Compound, Symmetry, Theory, Volume [Å³ per atom]
Ca4CuB3N6, No. 229, r²SCAN+rVV10, 13
CuCo2PtTe6, No. 162, r²SCAN, 22